Computed values

dielectric-dependent PBE0 run on amorphous Al0.6Ti0.4O1.7 on Si (remark: a learned potential made the glass; this method failed its lab check) finished: computed band gap of the dielectric = 5.855 eV
dielectric-dependent PBE0 run on ZrₓHf₁₋ₓO₂ (x = 0.6)/4H-SiC (remark: a learned potential made the glass) finished: computed band gap of the dielectric = 5.632 eV
dielectric-dependent PBE0 run on Tm₂O₃/GaN (remark: a learned potential made the glass; 4f levels left out) finished: computed band gap of the dielectric = 5.659 eV
dielectric-dependent PBE0 run on amorphous In2Ti2O7 on Ge7Sn (remark: a learned potential made the glass; this method failed its lab check) finished: computed band gap of the dielectric = 4.402 eV